[HSE06] PtIrBaO6 (space group No. 149): maximum local spin moment = 1.458 Bohr magnetons
[r²SCAN] InSc3Mg (space group No. 63), (010) facet, 10.3 Å thick film: surface energy σ = 1.46 J/m^2
[HSE06] Hg5GaMg2Te8 (space group No. 1), near configuration: calculated largest energy gap near the Fermi level = 0.366 eV, maximum local spin moment = 0.000 Bohr magnetons
[HSE06] AuV4AsN2 (space group No. 187) (remark: doubtful: it includes the strain energy of another functional's geometry): enthalpy of formation = -0.72 eV/atom
[PBEsol] AlIrF6 (space group No. 148) (remark: doubtful): harmonic mean of the directional hole effective masses = 9.202 m₀
[SOGGA11] CuAuZr (space group No. 187), Zn replacing Cu, substitution level 1/12 (remark: doubtful: it includes the strain energy of another functional's geometry): ΔE_sub = -0.34 eV
[PBEsol] Ni5Mn (space group No. 189), (10-10) facet, 7.4 Å thick film: calculated band gap Eg = 0.00 eV
[vdW-DF3-opt1] Al3Rh2 (space group No. 164), (10-10) facet, 10.8 Å thick film: WF = 4.62 eV
[LDA] Sn3Al2Zn3N8 (space group No. 81), Sc replacing Al (site 2 of 2), substitution level 1/4 (remark: doubtful: it includes the strain energy of another functional's geometry): ΔE_sub = -0.29 eV
[PBEsol] CdZn3Se3Te (space group R3m): incompressibility = 58 GPa
[HISS] Zn3HgS4 (space group No. 156), (11-20) facet, 5.8 Å thick film (remark: doubtful: it includes the strain energy of another functional's geometry): surface energy σ = 0.42 J/m^2
[HSEsol] MgSrO2 (space group No. 152): harmonic mean of the directional hole effective masses = 3.027 m₀, modulus of rigidity (Hill average) = 42.61 GPa, Hill-averaged Young's modulus = 111.8 GPa, single-crystal elastic constant C11 = 165.8 GPa, single-crystal elastic constant C12 = 84.03 GPa, single-crystal elastic constant C13 = 61.36 GPa
[PBEsol] Ru2NiAl3 (space group P4/mmm), (110) surface, 6.3 Å film: density of states N(E) averaged over approximately EF ± 0.2 eV = 0.757 states/eV per atom
[B1WC] AlIn3As2Sb2 (space group No. 25), neutral In antisite on the Sb site (next to 4 In), 32-atom simulation cell (remark: doubtful: the step to a band edge, which was taken from another method's bands, may not hold here): calculated highest occupied to lowest unoccupied eigenvalue gap = 0.000 eV
[r²SCAN] CoCu5Al (space group I4mm), (100) surface, 5.2 Å film (remark: doubtful: the cells may differ in a second way, such as a distortion that only some of them made, so their differences needn't come from the stated change): WF = 4.63 eV
[PBEsol] CoFe3Mn (space group No. 8) (remark: doubtful): calculated band gap Eg = 0.00 eV
[r²SCAN] Al7Co3MoTa (space group No. 1), Pb replacing Al (next to 10 Al, 1 Mo and 1 Ta), substitution level 1/21: cell parameter a = 4.870 Å, lattice parameter b = 4.873 Å, c lattice constant = 8.837 Å, average of the 12 shortest interatomic distances from the doping site = 2.927 Å, ΔV/V (per-atom volumes) = 2.188 %
[LDA] Y2MgSe3 (space group No. 139), (001) facet, 8.6 Å thick film: density of states N(E) averaged over approximately EF ± 0.2 eV = 0.521 states/eV per atom
[BEEF-vdW] ZnLiCl3 (space group No. 36): calculated largest energy gap near the Fermi level = 4.588 eV, calculated highest occupied to lowest unoccupied eigenvalue gap = 4.588 eV
[r²SCAN] Ni3ZrGe2 (space group No. 194), (10-10) facet, 10.3 Å thick film: calculated band gap Eg = 0.00 eV
[r²SCAN] Fe2Ge (space group No. 189), (10-10) facet, 11.4 Å thick film: WF = 4.63 eV
[HSE06] Hf6CN2 (space group P-31m) (remark: doubtful: it includes the strain energy of another functional's geometry): enthalpy of formation = -1.11 eV/atom
[optB88-vdW] Ru3Sn2S2 (space group R-3m), neutral H interstitial, 28-atom cell, from the pure elements (remark: doubtful: it includes the strain energy of another functional's geometry): defect formation enthalpy ΔHf = 0.26 eV
[r²SCAN] GaAl2PAs2 (space group No. 44), (010) facet, 17.8 Å thick film: surface energy σ = 0.89 J/m^2
[PBEsol+D3(BJ)] Zn2HgTe3 (space group No. 9), (010) facet, 19.8 Å thick film: electron affinity χ = 4.09 eV
[PBEsol] GaMo6Si (space group No. 200), Al replacing Si, substitution level 1/4: ΔE_sub = 0.55 eV
[r²SCAN] Cu2AgCo2 (space group No. 166), Li replacing Ag, substitution level 1/7: cell parameter a = 2.580 Å, c lattice constant = 31.89 Å, average of the 12 shortest interatomic distances from the doping site = 2.640 Å, ΔV/V (per-atom volumes) = -1.721 %
[HSE06] MoNiAl10 (space group R-3), Mn substituting for Ni, 1 in 4: density of states N(E) averaged over approximately EF ± 0.4 eV = 0.351 states/eV per atom
[rev-vdW-DF2] Al2Ga2TeSe3 (space group No. 156), neutral missing Al atom (site 2 of 4), 48 atoms per supercell, pure elements as reference: defect formation enthalpy ΔHf = 2.83 eV
[r²SCAN] Hf2Si (space group I4/mcm), Ni substituting for Hf, 6.25% Ni: cell parameter a = 6.487 Å, c lattice constant = 5.181 Å, average of the 15 shortest interatomic distances from the doping site = 3.127 Å, ΔV/V (per-atom volumes) = -1.963 %
[HSE06+D3] InSbSe (space group No. 6), sheet, 1 monolayer: mean NN distance = 2.695 Å, geometric thickness (center to center of the outermost atoms) = 4.226 Å, cell parameter a = 4.065 Å, lattice parameter b = 6.855 Å
[N12] MgRh4Zn3 (space group R-3m), (11-20) surface, 8.5 Å film (remark: doubtful: it includes the strain energy of another functional's geometry): surface energy σ = 1.82 J/m^2